Computed values

We ran AM05 on Sb2Ti4O11 in C2/m, #12 (remark: doubtful: it includes the strain energy of another functional's geometry) and found that its formation energy is -2.5 eV/atom.
We ran DFT (PBEsol) on Cd4PbS3Te2 in R3m, #160 and found that its formation energy is -0.4 eV/atom.